First-principles data

Task: estimate the RPBE result for delta-WN (P-6m2).
Answer: DOS near EF (about ±0.2 eV) 0.539 states/eV per atom and mean Fermi speed 6.810 10⁵ m/s

Q: What does GGA-PBEsol give for a sheet of GaS (+1.5% uniaxial strain in its plane, at right angles to a shortest lattice vector, other dimensions held)?
A: The CBM depth below vacuum is 3.83 eV.

Task: estimate the BLYP result for VC (P6₃/mmc).
Answer: DOS near EF (about ±0.2 eV) 0.718 states/eV per atom and mean Fermi speed 3.502 10⁵ m/s

Q: What does SCAN give for TaVC (P3̄m1)?
A: The DOS near EF (about ±0.2 eV) is 0.342 states/eV per atom.

Q: What does GGA-PBE give for Sc₅InN₆ (C2/m) (under biaxial strain of -0.5% in the (001) plane)?
A: The lattice parameter a is 16.59 Å, the b-axis lattice constant is 3.208 Å, the c-axis length is 5.585 Å, the D_calc is 5.006 g/cm^3, the average nearest-neighbor distance ⟨dNN⟩ is 2.238 Å and the shortest In nearest-neighbour distance is 2.312 Å.

Task: estimate the SevenNet-0 (machine-learned potential) result for ScBi₂FeO₆ (R3) (under biaxial strain of -1% in the (0001) plane).
Answer: ΔE vs. the undeformed cell 1.752 meV per atom and average in-plane stress (tensile positive) -2.115 GPa

Q: What does GGA-PBE give for Mn₃ZnN (Pm3̄m) (in the unit cell of Ni₃ZnN)?
A: The net spin moment is 0.81 μ_B/atom.

Task: estimate the PET-OMat-S (machine-learned potential) result for Ni3Sn2Sb2 (C2/m) (-1% biaxial strain in the (001) plane).
Answer: average volume per atom 18.3 Å3/atom